Calculated properties

BEEF-vdW (VASP, free layers: 2, layers: 4) run on O2 on monolayer rhodium supported on ruthenium (0001) with 1/4 monolayer of adsorbed oxygen finished: O2 dissociation energy barrier ΔE‡ = 0.00 eV, O2 dissociative chemisorption energy = -1.91 eV, Φ before O2 adsorption = 5.86 eV